Calculated properties

HSE06 predicts that the (Ba_Hf + Ba_Hf) complex in monoclinic hafnia (charge -1, spin 1/2, about C1 symmetry, nucleus: Ba with 10 O at 2.32 to 3.31 Å, part of the defect, 2.45 Å from the atom with the most spin) (remark: this charge is never the stable one) has a Ba-137 NQCC of -115 MHz, an asymmetry parameter η of 0.64, a site spin magnetisation (Voronoi-cell integration) of 0.021 electrons, an integrated s spin density inside the atomic PAW sphere of 0.001 electrons, an atomic p spin population ρp (PAW sphere) of 0.012 electrons and a d-orbital spin population in the atom's PAW sphere of 0.011 electrons.